Calculated properties

r2SCAN meta-GGA run on Ba3Mg (P4/mmm, tetragonal) finished: C11 = 20.1 GPa, C12 = 5.1 GPa, C13 = 7.1 GPa, C33 = 17.3 GPa, C44 = 8.8 GPa, C66 = 7.0 GPa
r2SCAN meta-GGA run on Ag4Zn7Al (Cm, monoclinic) finished: C44 = 20.2 GPa, C55 = 40.3 GPa, C66 = 21.2 GPa, C15 = -4.1 GPa, C25 = 4.8 GPa, C35 = 1.2 GPa